Calculated properties

Task: estimate the r²SCAN result for Ti4Cd5N3 (R3m).
Answer: ΔE vs. competing phases 21 meV/atom and density of states at the Fermi energy 0.41 per eV per atom

Task: estimate the r²SCAN result for BaTh3Cu2Ge4 (R-3m).
Answer: ΔE vs. competing phases 0 meV/atom